## isolated In⁰–Pb⁰ atom pair, lowest-energy electronic solution found, vs. two non-interacting atoms
scalar-relativistic Hartree-Fock results
remark: not checked against measurements; lacks spin-orbit coupling, which matters here
pair interaction energy at an interatomic distance of 2 Å: 5.667 eV
pair interaction energy at an interatomic distance of 2.2 Å: 1.912 eV
pair interaction energy at an interatomic distance of 2.4 Å: 0.085 eV
pair interaction energy at an interatomic distance of 2.6 Å: -0.762 eV

## isolated Na⁰–Cr⁰ atom pair, lowest-energy electronic solution found, vs. two non-interacting atoms
scalar-relativistic CCSD(T) results
remark: not checked against measurements
pair interaction energy at an interatomic distance of 0.15 Å: 9249.3 eV
pair interaction energy at an interatomic distance of 0.2 Å: 5272.0 eV
pair interaction energy at an interatomic distance of 0.25 Å: 3300.4 eV
pair interaction energy at an interatomic distance of 0.3 Å: 2231.2 eV
pair interaction energy at an interatomic distance of 0.35 Å: 1571.1 eV
pair interaction energy at an interatomic distance of 0.4 Å: 1090.4 eV

## isolated Kr⁰–Tl⁰ atom pair, lowest-energy electronic solution found, vs. two non-interacting atoms
scalar-relativistic r2SCAN results
remark: not checked against measurements; lacks spin-orbit coupling, which matters here
pair interaction energy at an interatomic distance of 3 Å: 0.118 eV
pair interaction energy at an interatomic distance of 3.25 Å: 0.005 eV
pair interaction energy at an interatomic distance of 3.5 Å: -0.031 eV

## isolated Si⁰–As⁰ atom pair, lowest-energy electronic solution found, vs. two non-interacting atoms
scalar-relativistic MP2 results
remark: not checked against measurements
pair interaction energy at an interatomic distance of 0.2 Å: 8780.8 eV
pair interaction energy at an interatomic distance of 0.25 Å: 5492.4 eV
pair interaction energy at an interatomic distance of 0.3 Å: 3573.5 eV
pair interaction energy at an interatomic distance of 0.35 Å: 2413.1 eV
pair interaction energy at an interatomic distance of 0.4 Å: 1696.5 eV
pair interaction energy at an interatomic distance of 0.45 Å: 1237.4 eV

## isolated P⁰–Ta⁰ atom pair, lowest-energy electronic solution found, vs. two non-interacting atoms
scalar-relativistic MP2 results
remark: not checked against measurements
pair interaction energy at an interatomic distance of 0.45 Å: 2137.8 eV
pair interaction energy at an interatomic distance of 0.5 Å: 1536.2 eV
pair interaction energy at an interatomic distance of 0.6 Å: 834.8 eV
pair interaction energy at an interatomic distance of 0.7 Å: 490.1 eV
pair interaction energy at an interatomic distance of 0.8 Å: 303.4 eV

## isolated Cl⁰–Sr⁰ atom pair, lowest-energy electronic solution found, vs. two non-interacting atoms
scalar-relativistic r2SCAN results
remark: not checked against measurements
pair interaction energy at an interatomic distance of 0.2 Å: 11750.6 eV
pair interaction energy at an interatomic distance of 0.25 Å: 7190.9 eV
pair interaction energy at an interatomic distance of 0.3 Å: 4694.8 eV
pair interaction energy at an interatomic distance of 0.35 Å: 3249.4 eV
pair interaction energy at an interatomic distance of 0.4 Å: 2348.3 eV
pair interaction energy at an interatomic distance of 0.45 Å: 1701.5 eV

## isolated Ga⁰–Ba⁰ atom pair, lowest-energy electronic solution found, vs. two non-interacting atoms
scalar-relativistic CCSD(T) results
remark: not checked against measurements
pair interaction energy at an interatomic distance of 0.9 Å: 302.5 eV
pair interaction energy at an interatomic distance of 1 Å: 192.5 eV
pair interaction energy at an interatomic distance of 1.1 Å: 127.4 eV
pair interaction energy at an interatomic distance of 1.2 Å: 86.60 eV
pair interaction energy at an interatomic distance of 1.3 Å: 59.75 eV
pair interaction energy at an interatomic distance of 1.4 Å: 41.52 eV

## isolated B⁰–Ba⁰ atom pair, lowest-energy electronic solution found, vs. two non-interacting atoms
scalar-relativistic LDA results
remark: not checked against measurements
pair interaction energy at an interatomic distance of 0.45 Å: 809.7 eV
pair interaction energy at an interatomic distance of 0.5 Å: 607.1 eV
pair interaction energy at an interatomic distance of 0.6 Å: 351.9 eV
pair interaction energy at an interatomic distance of 0.7 Å: 214.8 eV
pair interaction energy at an interatomic distance of 0.8 Å: 138.2 eV
pair interaction energy at an interatomic distance of 0.9 Å: 91.61 eV

## isolated Na⁰–Mg⁰ atom pair, lowest-energy electronic solution found, vs. two non-interacting atoms
scalar-relativistic MP2 results
remark: not checked against measurements
pair interaction energy at an interatomic distance of 0.8 Å: 94.57 eV
pair interaction energy at an interatomic distance of 0.9 Å: 57.70 eV
pair interaction energy at an interatomic distance of 1 Å: 36.34 eV
pair interaction energy at an interatomic distance of 1.1 Å: 23.85 eV
pair interaction energy at an interatomic distance of 1.2 Å: 16.40 eV
pair interaction energy at an interatomic distance of 1.3 Å: 11.83 eV

## isolated P⁰–Bi⁰ atom pair, lowest-energy electronic solution found, vs. two non-interacting atoms
scalar-relativistic PBE0 results
remark: not checked against measurements; lacks spin-orbit coupling, which matters here
pair interaction energy at an interatomic distance of 1.6 Å: 10.47 eV
pair interaction energy at an interatomic distance of 1.8 Å: 1.730 eV
pair interaction energy at an interatomic distance of 2 Å: -1.921 eV
pair interaction energy at an interatomic distance of 2.2 Å: -3.002 eV

## isolated He⁰–Ta⁰ atom pair, lowest-energy electronic solution found, vs. two non-interacting atoms
scalar-relativistic ωB97M-V results
remark: not checked against measurements; lacks spin-orbit coupling, which matters here
pair interaction energy at an interatomic distance of 1.2 Å: 8.629 eV
pair interaction energy at an interatomic distance of 1.3 Å: 5.442 eV
pair interaction energy at an interatomic distance of 1.4 Å: 3.445 eV
pair interaction energy at an interatomic distance of 1.5 Å: 2.215 eV
pair interaction energy at an interatomic distance of 1.6 Å: 1.474 eV
pair interaction energy at an interatomic distance of 1.8 Å: 0.769 eV

## an isolated pair of neutral Ca and Sr atoms, lowest electronic state found, relative to the separate atoms
scalar-relativistic r2SCAN results
remark: not checked against measurements
pair interaction energy at an interatomic distance of 1.2 Å: 67.35 eV
pair interaction energy at an interatomic distance of 1.3 Å: 47.55 eV
pair interaction energy at an interatomic distance of 1.4 Å: 33.91 eV
pair interaction energy at an interatomic distance of 1.5 Å: 24.38 eV
pair interaction energy at an interatomic distance of 1.6 Å: 17.60 eV
pair interaction energy at an interatomic distance of 1.8 Å: 9.410 eV

## isolated H⁰–Lu⁰ atom pair, lowest-energy electronic solution found, vs. two non-interacting atoms
scalar-relativistic ωB97M-V results
remark: not checked against measurements
pair interaction energy at an interatomic distance of 0.07 Å: 7825.0 eV
pair interaction energy at an interatomic distance of 0.1 Å: 4466.5 eV
pair interaction energy at an interatomic distance of 0.125 Å: 3068.4 eV
pair interaction energy at an interatomic distance of 0.15 Å: 2210.8 eV
pair interaction energy at an interatomic distance of 0.2 Å: 1239.9 eV
pair interaction energy at an interatomic distance of 0.25 Å: 749.4 eV

## isolated C⁰–Tl⁰ atom pair, lowest-energy electronic solution found, vs. two non-interacting atoms
scalar-relativistic MP2 results
remark: not checked against measurements; lacks spin-orbit coupling, which matters here
pair interaction energy at an interatomic distance of 1.4 Å: 7.542 eV
pair interaction energy at an interatomic distance of 1.5 Å: 3.836 eV
pair interaction energy at an interatomic distance of 1.6 Å: 1.585 eV
pair interaction energy at an interatomic distance of 1.8 Å: -0.909 eV
pair interaction energy at an interatomic distance of 2 Å: -2.194 eV

## isolated Mg⁰–Zr⁰ atom pair, lowest-energy electronic solution found, vs. two non-interacting atoms
scalar-relativistic CCSD(T) results
remark: not checked against measurements
pair interaction energy at an interatomic distance of 1.2 Å: 46.35 eV
pair interaction energy at an interatomic distance of 1.3 Å: 31.90 eV
pair interaction energy at an interatomic distance of 1.4 Å: 22.11 eV
pair interaction energy at an interatomic distance of 1.5 Å: 15.34 eV
pair interaction energy at an interatomic distance of 1.6 Å: 10.88 eV
pair interaction energy at an interatomic distance of 1.8 Å: 5.885 eV

## isolated Ge⁰–Tl⁰ atom pair, lowest-energy electronic solution found, vs. two non-interacting atoms
scalar-relativistic PBE0 results
remark: not checked against measurements; lacks spin-orbit coupling, which matters here
pair interaction energy at an interatomic distance of 1.1 Å: 136.0 eV
pair interaction energy at an interatomic distance of 1.2 Å: 85.85 eV
pair interaction energy at an interatomic distance of 1.3 Å: 54.68 eV
pair interaction energy at an interatomic distance of 1.4 Å: 34.96 eV
pair interaction energy at an interatomic distance of 1.5 Å: 22.29 eV
pair interaction energy at an interatomic distance of 1.6 Å: 14.04 eV